Relaxed structures from a DFT study of the reaction Si2Cl6* → 2 SiCl3* on Ni/Si-terminated NiSi(111) precovered with 1.9 Me-amd per nm²

They can include metastable forms and reference structures, such as a clean host or a free molecule. Learned potentials proposed many of the starting structures, and made any amorphous part.

A slab (C12H27N6Ni56Si64), relaxed in rev-vdW-DF2 with the first 68 atoms held:
165
Lattice="12.7812 0 0 -2.3901 12.0786 0 0 0 27.5" pbc="T T F"
Si 12.391 1.375 6
Si 5.402 4.395 6
Si 11.195 7.415 6
Si 4.207 10.434 6
Ni 7.761 0.351 6.214
Ni 0.773 3.371 6.214
Ni 6.566 6.391 6.214
Ni -0.422 9.41 6.214
Si 2.795 2.331 6.349
Si 8.588 5.351 6.349
Si 1.6 8.37 6.349
Si 7.393 11.39 6.349
Si 8.068 2.721 6.425
Si 1.08 5.741 6.425
Si 6.873 8.76 6.425
Si -0.115 11.78 6.425
Ni 10.09 1.681 6.56
Ni 3.102 4.701 6.56
Ni 8.895 7.721 6.56
Ni 1.907 10.74 6.56
Si 5.46 0.657 6.774
Si 11.253 3.677 6.774
Si 4.265 6.697 6.774
Si 10.058 9.716 6.774
Ni 4.741 2.824 7.511
Ni 10.534 5.844 7.511
Ni 3.546 8.863 7.511
Ni 9.339 11.883 7.511
Ni 1.213 1.257 7.78
Ni 7.007 4.277 7.78
Ni 0.018 7.296 7.78
Ni 5.811 10.316 7.78
Si 7.483 0.404 8.517
Si 0.494 3.424 8.517
Si 6.288 6.443 8.517
Si -0.701 9.463 8.517
Ni 8.646 2.4 8.731
Ni 1.658 5.42 8.731
Ni 7.451 8.439 8.731
Ni 0.463 11.459 8.731
Si 10.668 1.36 8.866
Si 3.16 1.75 8.942
Si 3.68 4.379 8.866
Si 8.953 4.77 8.942
Si 9.473 7.399 8.866
Si 1.965 7.789 8.942
Si 2.485 10.419 8.866
Si 7.758 10.809 8.942
Ni 5.182 0.71 9.077
Ni 10.975 3.73 9.077
Ni 3.987 6.749 9.077
Ni 9.78 9.769 9.077
Si 6.345 2.706 9.291
Si -0.643 5.725 9.291
Si 5.15 8.745 9.291
Si -1.838 11.765 9.291
Ni -0.167 1.853 10.028
Ni 5.627 4.873 10.028
Ni -1.362 7.892 10.028
Ni 4.432 10.912 10.028
Ni 9.087 0.286 10.296
Ni 2.099 3.305 10.296
Ni 7.892 6.325 10.296
Ni 0.903 9.345 10.296
Si 8.368 2.453 11.033
Si 1.38 5.472 11.033
Si 7.173 8.492 11.033
Si 0.185 11.512 11.033
Ni 3.743 1.447 11.247
Ni 9.542 4.47 11.246
Ni 2.51 7.49 11.285
Ni 8.336 10.479 11.261
Si 5.757 0.379 11.41
Si 11.51 3.373 11.409
Si 4.525 6.419 11.406
Si 10.346 9.408 11.425
Si 11.033 0.746 11.462
Si 4.022 3.827 11.484
Si 9.864 6.797 11.472
Ni 4.833 8.78 11.524
Si 2.832 9.86 11.457
Ni 6.049 2.755 11.601
Ni -0.908 5.735 11.598
Ni -2.107 11.772 11.554
Si 1.468 1.7 11.709
Si 7.277 4.707 11.707
Si 0.217 7.783 11.769
Si 6.031 10.777 11.798
Ni 7.697 0.868 12.54
Ni 0.629 3.889 12.579
Ni 6.437 6.909 12.61
Ni -0.54 9.994 12.662
Ni 8.707 8.271 12.824
Ni 1.762 11.422 12.836
Ni 9.952 2.263 12.858
Ni 2.992 5.414 12.915
Si 8.013 10.341 13.64
Ni 11.561 0.325 13.693
Si 3.377 1.383 13.65
Ni 4.452 3.457 13.73
Si 9.201 4.307 13.652
Ni 10.335 6.37 13.725
Si 2.14 7.431 13.681
Ni 3.313 9.495 13.677
Ni 1.06 1.518 13.833
Ni 6.856 4.439 13.832
Si 5.382 8.565 13.769
Ni -0.173 7.746 13.946
Si 6.335 2.243 13.981
Si 11.883 2.637 14.011
Si -0.236 5.509 14.029
Si 10.603 8.781 13.958
Ni 5.677 10.751 14.026
Si 3.707 11.877 14.011
Si 5.016 5.735 14.082
Si 9.35 0.515 14.237
Si 2.218 3.613 14.195
Si 8.015 6.449 14.193
Si 1.085 9.7 14.235
Si -1.629 11.347 14.155
N 11.926 3.401 15.609
C 0.128 4.519 15.726
N 1.508 3.998 15.762
N 5.176 6.332 15.856
N 7.493 6.882 15.916
N 0.92 10.193 16.012
N -1.237 11.157 16.007
H 3.229 5.577 16.059
H 9.539 7.176 16.221
H 2.797 9.292 16.181
H 9.508 11.601 16.184
H 10.285 2.346 16.352
H 10.07 4.11 16.414
C 10.816 3.294 16.536
C 6.258 6.845 16.468
C 3.933 6.199 16.628
C -0.114 10.796 16.633
C 8.595 7.416 16.732
H 2.866 2.785 16.803
H -1.141 5.881 16.848
H 3.449 7.177 16.789
H 8.537 8.515 16.822
C 2.102 9.855 16.82
C 10.399 11.585 16.829
C -0.138 5.436 16.917
H 0.592 6.259 16.892
C 1.898 3.282 16.97
H 0.139 0.528 17.223
H 1.153 2.505 17.238
H 2.64 10.759 17.152
H 11.161 3.292 17.584
H 4.112 5.712 17.599
H 8.618 6.962 17.734
H 1.835 9.237 17.692
H 10.219 10.884 17.657
H 2.011 3.961 17.835
C 6.097 7.434 17.847
H -0.052 4.917 17.887
H 6.704 8.342 17.947
H 5.057 7.704 18.049
C 0.015 11.059 18.114
H 1.032 11.386 18.361
H -0.679 11.832 18.449
H 6.423 6.725 18.626
H -0.185 10.142 18.694
